DFT results

crystal	symmetry	case	method	remark	formation energy ΔEf with the Fermi level at the center of the bandgap [eV]
Ba2ZnO3	C2/c	interstitial O, in the growth that favours it most	r2SCAN with HSE06 band edges	further charges may be stable	1.23
AlAuTe2	Ibam	Al self-interstitial (Al_i), at the allowed chemical potentials that minimize its formation energy	r2SCAN+rVV10 with HSE06 band edges	further charges may be stable	2.44
Ga2GeSe	I-42d	substitutional F impurity at the Se site (F_Se), at the allowed chemical potentials that minimize its formation energy	r2SCAN with HSE06 band edges	further charges may be stable	1.85
O8ScSe2V	P21/c	H interstitial (H_i), at the allowed chemical potentials that minimize its formation energy	r2SCAN with HSE06 band edges	-	0.46